Formula	Symmetry	Method	Result
ScY2Zn3	P4/mmm, tetragonal	DFT-r2SCAN	Vzz at the Y nucleus -1.73 ×10²¹ V/m²; asymmetry parameter of the electric field gradient at Y 0.00; Vzz at the Sc nucleus 0.92 ×10²¹ V/m²; asymmetry parameter of the electric field gradient at Sc 0.00; absolute value of eQV_zz/h at the scandium nucleus 4.92 MHz; max. NQR freq. (Sc) 1.05 MHz
GaIn4Sr5	P4/mmm, tetragonal	DFT-r2SCAN	Vzz at the Ga nucleus 1.10 ×10²¹ V/m²; asymmetry parameter of the electric field gradient at Ga 0.00; absolute value of eQV_zz/h at the gallium nucleus 4.56 MHz; max. NQR freq. (Ga) 2.28 MHz
Na5NbP4Yb	Cc, monoclinic	DFT-r2SCAN	Vzz at the Nb nucleus -2.89 ×10²¹ V/m²; asymmetry parameter of the electric field gradient at Nb 0.61; absolute value of eQV_zz/h at the niobium nucleus 22.3 MHz; max. NQR freq. (Nb) 3.61 MHz
TiSbTe4	C2/m	r²SCAN+rVV10	Vzz at the Ti nucleus 1.38 ×10²¹ V/m²; asymmetry parameter of the electric field gradient at Ti 0.23; absolute value of eQV_zz/h at the titanium nucleus 8.22 MHz; max. NQR freq. (Ti) 1.75 MHz; Vzz at the Sb nucleus 5.20 ×10²¹ V/m²; asymmetry parameter of the electric field gradient at Sb 0.78
F5OV3	C2/m, monoclinic	r²SCAN+U	Vzz at the O nucleus 2.69 ×10²¹ V/m²; asymmetry parameter of the electric field gradient at O 0.18; absolute value of eQV_zz/h at the oxygen nucleus 1.67 MHz; max. NQR freq. (O) 0.497 MHz
O6RhSr2Zn	I4/m, tetragonal	DFT-r2SCAN	Vzz at the Sr nucleus -4.12 ×10²¹ V/m²; asymmetry parameter of the electric field gradient at Sr 0.00; absolute value of eQV_zz/h at the strontium nucleus 30.3 MHz; max. NQR freq. (Sr) 5.06 MHz; Vzz at the Zn nucleus 1.38 ×10²¹ V/m²; asymmetry parameter of the electric field gradient at Zn 0.00
Ga2MgN4Sn	I-42m, tetragonal	DFT-r2SCAN	Vzz at the Mg nucleus -0.53 ×10²¹ V/m²; asymmetry parameter of the electric field gradient at Mg 0.00; absolute value of eQV_zz/h at the magnesium nucleus 2.56 MHz; max. NQR freq. (Mg) 0.767 MHz; Vzz at the Ga nucleus 1.88 ×10²¹ V/m²; asymmetry parameter of the electric field gradient at Ga 0.00
AlGaMn2Rh2Ti2	P-4m2, tetragonal	DFT-r2SCAN	Vzz at the Ga nucleus -1.23 ×10²¹ V/m²; asymmetry parameter of the electric field gradient at Ga 0.65; absolute value of eQV_zz/h at the gallium nucleus 5.09 MHz; max. NQR freq. (Ga) 2.72 MHz; Vzz at the Al nucleus -0.46 ×10²¹ V/m²; asymmetry parameter of the electric field gradient at Al 0.26
AlTcTh	Pnma, orthorhombic	DFT-r2SCAN	Vzz at the Th nucleus 71.2 ×10²¹ V/m²; asymmetry parameter of the electric field gradient at Th 0.08; absolute value of eQV_zz/h at the thorium nucleus 5351 MHz; max. NQR freq. (Th) 1603 MHz; Vzz at the Tc nucleus -7.43 ×10²¹ V/m²; asymmetry parameter of the electric field gradient at Tc 0.32
Pd5SbSc6	Cmmm, orthorhombic	DFT-r2SCAN	Vzz at the Sb nucleus 2.17 ×10²¹ V/m²; asymmetry parameter of the electric field gradient at Sb 0.95; absolute value of eQV_zz/h at the antimony nucleus 28.5 MHz; max. NQR freq. (Sb) 7.60 MHz
Ra2Cu2ThSe5	C2/m	r²SCAN+rVV10	Vzz at the Ra nucleus -11.2 ×10²¹ V/m²; asymmetry parameter of the electric field gradient at Ra 0.59; Vzz at the Cu nucleus 1.26 ×10²¹ V/m²; asymmetry parameter of the electric field gradient at Cu 0.16; absolute value of eQV_zz/h at the copper nucleus 6.72 MHz; max. NQR freq. (Cu) 3.38 MHz
SSeTi	P21/m, monoclinic	r²SCAN+rVV10	Vzz at the S nucleus 1.08 ×10²¹ V/m²; asymmetry parameter of the electric field gradient at S 0.95; absolute value of eQV_zz/h at the sulfur nucleus 1.82 MHz; max. NQR freq. (S) 1.04 MHz